We ran r²SCAN+rVV10 on ClF3 adsorbed on bare θ-TaN(0001), ending in Ta (coverage 1.12 per nm², reacted: split into Cl (on Ta) and 3 × F (on Ta), 3 Cl-F bonds opened) (remark: the surface is metastable, as it has a lower form) and found that its shortest bond from adsorbate Cl to surface Ta is 2.50 Å and its shortest bond from adsorbate F to surface Ta is 2.17 Å.